DFT results

We ran r²SCAN on tetragonal V5Al3 (100) in I4/mmm, No. 139 (5.5 Å film) and found that its mean distance to the closest neighbouring atom is 2.551 Å, its z_max − z_min of the slab's atomic positions is 3.906 Å and its minimum atomic pair distance r_min is 2.454 Å. We ran r²SCAN on a neutral vacant silver site in cubic Rb2AgCoCl6 in Fm-3m, No. 225 (40-atom cell) (remark: doubtful: the moment doesn't fit the electron count, so bands are partly filled on this k-mesh) and found that its calculated E_gap (HOMO-LUMO) is 0.000 eV. When an isolated sheet of TaMoSe4 is calculated with PBEsol, the density of states N(E) averaged over approximately E_F ± 0.4 eV is 0.561 states/eV per atom. We ran MACE-MPA-0 (machine-learned potential) on an iridium-on-platinum substitution in tetragonal Pt2NiZn in I4/mmm, No. 139 (1 in 16) and found that its ΔE_sub is 0.70 eV. When a neutral vacant chromium site (next to 4 Cr and 4 V) in cubic VCr2Mn in F-43m, No. 216 (32-atom cell) is calculated with MS-B86bl (remark: doubtful), the density of states N(E) averaged over approximately E_F ± 0.4 eV is 0.451 states/eV per atom, the spin polarisation of the electronic states near the Fermi level is 20.45 %, the net magnetic moment of the simulation cell (spin only) is 3.597 μ_B and the max. atomic spin moment m_s is 2.968 μ_B. When trigonal In2Ga4P5As in P3m1, No. 156 is calculated with PBEsol, the isotropic shear modulus μ (Hill approximation) is 42.31 GPa, the aggregate Young's modulus Y (VRH) is 106.7 GPa, the elastic modulus C11 is 136.4 GPa and the elastic modulus C12 is 45.31 GPa. When FeCo4Ga3 in P4/mmm is calculated with MS-B86bl (remark: doubtful), the spin polarisation of the electronic states near the Fermi level is 15.39 %. We ran HSE06 on a niobium-on-tantalum substitution in trigonal TaWGe in P31m, No. 157 (1 in 9) and found that its density of states N(E) averaged over approximately E_F ± 0.4 eV is 0.288 states/eV per atom. We ran LDA on a germanium-on-lead substitution (next to 5 S and 1 Se) in triclinic Pb7SnS6Se2 in P-1, No. 2 (1 in 14) (remark: doubtful: it includes the strain energy of another functional's geometry) and found that its ΔE_sub is 1.35 eV. When a potassium-on-strontium substitution in cubic strontium hexaboride (SrB6) in Pm-3m, No. 221 (1 in 8) is calculated with r²SCAN, the lattice parameter along the a axis is 4.193 Å, the average nearest-neighbor distance at the 24-coordinate dopant site is 3.086 Å and the ΔV_atom/V_atom is 0.160 %. We ran r²SCAN on rhombohedral Ta2Mo3 in R-3m, No. 166 and found that its density of states N(E) averaged over approximately E_F ± 0.4 eV is 0.474 states/eV per atom. When trigonal KMnSbI6 (11-20) in P312, No. 149 (7.6 Å film) is calculated with HISS, the electron affinity (EA) is 3.67 eV. When cubic VAl12 in Im-3, No. 204 is calculated with PET-OMat-S (machine-learned potential), the isotropic shear modulus μ (Hill approximation) is 42.52 GPa, the aggregate Young's modulus Y (VRH) is 108.2 GPa, the elastic modulus C11 is 132.3 GPa, the elastic modulus C12 is 52.98 GPa, the elastic modulus C44 is 44.54 GPa and the polycrystalline Poisson's ratio ν (Hill average) is 0.273. When monoclinic Pd6ZnIn5 in C2/m, No. 12 is calculated with HSE06, the density of states N(E) averaged over approximately E_F ± 0.4 eV is 0.273 states/eV per atom. We ran optPBE-vdW on a (101) film of NiCuIn4 (about 7 Å thick ({111} on the underlying cubic axes), with Au for the outermost In) and found that its work function is 4.96 eV. We ran r²SCAN on trigonal SrMgAg2Zn2 in P-3m1, No. 164 and found that its enthalpy of formation is -0.23 eV/atom. We ran r²SCAN on an arsenic-on-sulfur substitution (site 5 of 6) in monoclinic NaP2SbS6 in P2_1, No. 4 (1 in 24) and found that its calculated largest gap near E_F is 1.285 eV and its calculated E_gap (HOMO-LUMO) is 0.963 eV. We ran r2SCAN+D3(BJ) on hexagonal Sc2N (11-20) in P6_3mc, No. 186 (9.6 Å film) and found that its calculated bandgap energy is 0.00 eV. When a nitrogen-on-carbon substitution (site 4 of 4) in orthorhombic Ti2TaNbC4 in Pmm2, No. 25 (1 in 16) is calculated with HSE12s, the density of states N(E) averaged over approximately E_F ± 0.4 eV is 0.222 states/eV per atom. When monoclinic CaPtGe in P2_1/c, No. 14 is calculated with r²SCAN, the minimum atomic pair distance r_min is 2.417 Å. When a neutral vacant tantalum site in trigonal TaSn2S3Se3 in P3m1, No. 156 (36-atom cell, from the pure elements) is calculated with r²SCAN (remark: doubtful: it includes the strain energy of another functional's geometry), the formation energy E_f is 3.07 eV. We ran rVV10 on an isolated sheet of tetragonal Ta5Te2 in I4/mmm, No. 139 (1 layer) and found that its energy of cleavage is 0.59 J/m2. We ran PBEsol on a neutral vacant tantalum site (next to 8 Mo and 6 Ta) in tetragonal Ta3Mo5 in I4mm, No. 107 (32-atom cell, Mo-rich) and found that its formation energy E_f is 4.07 eV. We ran rVV10 on triclinic ZnAs2F12 in P-1, No. 2 and found that its isotropic shear modulus μ (Hill approximation) is 15.49 GPa, its aggregate Young's modulus Y (VRH) is 38.42 GPa and its polycrystalline Poisson's ratio ν (Hill average) is 0.240. We ran SG4 on a lanthanum-on-scandium substitution in tetragonal ScIrAu2 in P4/mmm, No. 123 (1 in 8) and found that its density of states N(E) averaged over approximately E_F ± 0.4 eV is 0.201 states/eV per atom. We ran HSE06 on a carbon-on-nitrogen substitution (site 3 of 6) in orthorhombic Sc4In3AlN8 in Pmm2, No. 25 (1 in 16) (remark: doubtful: it includes the strain energy of another functional's geometry) and found that its ΔE_sub is 4.27 eV. We ran rMS-RPBEl on tetragonal Ti3PdNi2 in P4/mmm, No. 123 and found that its density of states N(E) averaged over approximately E_F ± 0.2 eV is 1.317 states/eV per atom. When monoclinic Rh3NiB2 in C2/m, No. 12 is calculated with PBEsol, the compression modulus is 251 GPa. When tetragonal BaPd2InGe (100) in P4/nmm, No. 129 (4.5 Å film) is calculated with PBEsol+DMFT, the highest long-lived on-site d-electron moment in the paramagnetic (PM) phase is 0.009 μ_B, the largest unscreened (instantaneous) d-shell local moment is 0.668 μ_B and the quasiparticle mass renormalization is 1.006. When monoclinic SnGe2SiSe8 in P2, No. 3 is calculated with LAK (remark: doubtful: it includes the strain energy of another functional's geometry), the enthalpy of formation is -0.35 eV/atom. We ran MS1 on orthorhombic Sc5Ni2Sn in Fmmm, No. 69 and found that its density of states N(E) averaged over approximately E_F ± 0.4 eV is 1.101 states/eV per atom. When a neutral vacant indium site (4-fold site) in tetragonal RbIn4 in I4/mmm, No. 139 (25-atom cell) is calculated with HISS, the density of states N(E) averaged over approximately E_F ± 0.4 eV is 0.317 states/eV per atom.